Cu3 S3 Se1 V1 (R3m, no. 160) / DFT-HSE06 / a: 7.868 Å / lattice parameter c: 9.340 Å / crystallographic density Dx: 4.146 g/cm3 / mean nearest-neighbor separation: 2.241 Å / average bond length from Cu to its 6 closest atoms: 2.475 Å
Ag1 Al2 Cu1 O4 (P-6m2, no. 187), (0001) biaxial strain, ε = +0.5% / DFT-r2SCAN / a: 2.877 Å / lattice parameter c: 11.77 Å / crystallographic density Dx: 5.698 g/cm3 / mean nearest-neighbor separation: 1.920 Å / shortest O–X distance (X in the first shell): 1.864 Å / longest O–neighbour distance in the first coordination sphere: 2.111 Å